When zinc-blende SnGe is calculated with r2SCAN+D3(BJ), the volume is 28.3 Å^3/atom. When D022 TiAl3 (I4/mmm) is calculated with rev-vdW-DF2, the volume is 15.8 Å^3/atom. When cubic Cr3 Si1 (Pm-3n) is calculated with DFT (r2SCAN), the calculated electronic band gap is 0.00 eV. Experimentally, it has a band gap of 0 eV (A15, metallic, no gap). We ran r2SCAN+rVV10 on wurtzite BN and found that its orientationally averaged effective hole mass (harmonic average) is 0.665 m0.